We ran PET-OMat-S (machine-learned potential) on In8Bi4SeS3 [C222] and found that its formation enthalpy is -0.18 eV/atom.
When the (10-10) face of hexagonal Hf3PtCu2Zn3 [P-62m] (film 17.7 angstroms in thickness) is calculated with r2SCAN+SOC, the density of states N(E) averaged over approximately EF ± 0.2 eV is 0.748 states/eV per atom.
When a neutral N vacancy in trigonal In3NP2 [P3m1] (in-plane biaxial strain of +0.8%, (0001) orientation (pseudocubic {111}), 24-atom simulation cell) is calculated with PBEsol, the avg. 1NN radial relaxation around the defect (+ outward, − inward) is 0.028 Å and the largest displacement of a host atom is 0.532 Å.
When a C-for-Si substitution in B20 NiSi [P213] (1/16 substitution) is calculated with SG4, the ΔE_sub is 3.99 eV.
We ran r2SCAN on a neutral La vacancy in MgLa2GeO6 [R-3] (30-atom cell) and found that its avg. 1NN radial relaxation around the defect (+ outward, − inward) is 0.148 Å and its largest displacement of a host atom is 0.151 Å.
When a neutral Pd antisite on the Bi site (site 2 of 3) in tetragonal Ba2CaPd3Bi4 [P-4m2] (calculated in a cell of 30 atoms) is calculated with r2SCAN, the avg. 1NN radial relaxation around the defect (+ outward, − inward) is -0.012 Å and the largest displacement of a host atom is 0.150 Å.
When a Br-for-O substitution in ferroelectric LiNbO3 [R3c] (1/24 substitution) is calculated with LDA, the theoretical widest DOS gap near the Fermi level EF is 2.432 eV and the theoretical ε(lowest unoccupied) − ε(highest occupied) is 0.000 eV. Experimentally, LiNbO3 (R3c) has an optical gap of 3.72 eV (single crystal, undoped).
We ran PBEsol on the (110) face of triclinic SnHgS2 [P-1] (film 9.2 angstroms in thickness) and found that its E_surf is 0.27 J/m².
When rhombohedral CuCoS2 [R-3m] is calculated with r2SCAN, the unit-cell parameter a is 3.354 Å, the lattice parameter c is 19.75 Å, the crystal density is 4.830 g/cm^3, the mean nearest-neighbour distance is 2.169 Å and the mean bond length at the Cu site for 2-fold coordination is 2.141 Å.
We ran HISS on a neutral Ru vacancy in monoclinic NaSr2RuO6 [P21/c] (calculated in a cell of 40 atoms) (remark: doubtful) and found that its theoretical widest DOS gap near the Fermi level EF is 1.335 eV, its theoretical ε(lowest unoccupied) − ε(highest occupied) is 1.335 eV, its total spin magnetic moment of the cell is 4 Bohr magnetons and its largest local magnetic moment (spin contribution) is 0.946 Bohr magnetons.
When Cu substituting for Pd in Nb2Pd [P4/nmm] (1 in 8) is calculated with r2SCAN+D3(BJ)-ATM, the density of states N(E) averaged over approximately EF ± 0.4 eV is 0.789 states/eV per atom.
When an Ag-for-Ti substitution in orthorhombic TiTaAl4 [Cmcm] (1/6 substitution) is calculated with LDA (remark: doubtful: it includes the strain energy of another functional's geometry), the ΔE_sub is 1.73 eV.
We ran LDA on monoclinic Li3AlGa2O6 [Cm] (remark: doubtful: it includes the strain energy of another functional's geometry) and found that its formation enthalpy is -2.35 eV/atom.
We ran r2SCAN on the (010) face of orthorhombic Ta2Nb3Ru [Cmmm] (film 13.6 angstroms in thickness) and found that its work function φ is 4.44 eV.
We ran PBEsol on an I-for-Se substitution in a sheet of InGaSeTe (1/9 substitution) (remark: doubtful) and found that its total spin magnetic moment of the cell is 0.335 Bohr magnetons and its largest local magnetic moment (spin contribution) is 0.012 Bohr magnetons.
When the (001) face of monoclinic BaAgI3 [C2/m] (film 5.1 angstroms in thickness) is calculated with r2SCAN, the EA is 2.65 eV.